{"formula": "Tl2SnO3", "sg": "Pnma", "case": "neutral Li interstitial, 48-atom cell, from the pure elements", "xc": "HSE06", "remark": "doubtful: it includes the strain energy of another functional's geometry", "formation energy [eV]": -0.5}
{"formula": "Ag2Pd3Sn", "sg": "C2/m", "case": "(010) surface, 8.3 Å film", "xc": "PBEsol", "surface energy [J/m²]": 1.4}